LiThSb2(010) surface in Pbcm, No. 57
functional: r²SCAN+rVV10
surface energy: 0.88 J/m2

VO2 in Pbcn, (102) surface
functional: r2SCAN meta-GGA
surface energy: 0.97 J/m2

La4Bi2Sb in I-42d, (001) surface
functional: DFT (PBEsol)
surface energy: 0.86 J/m2

Pb4Bi3(10-10) surface in R-3, No. 148
functional: r²SCAN+rVV10
remark: perhaps lowered by a distortion
surface energy: 0.46 J/m2